Simulation summary

Task: estimate the HSE06 result for Co on Mg's site in MgO (Fm-3m) (charge -1, spin 1, about Oh symmetry, nucleus: Mg with 6 O at 2.01 to 2.11 Å, 4.22 Å from the atom with the most spin, mean of 6 alike).
Answer: C_Q(²⁵Mg) -4.42 MHz, asymmetry parameter η 0.00, local spin population from Voronoi analysis 0.003 electrons, atomic s spin population ρ_s (PAW sphere) 0.001 electrons and spin-up minus spin-down p occupation in the atom's PAW sphere 0.001 electrons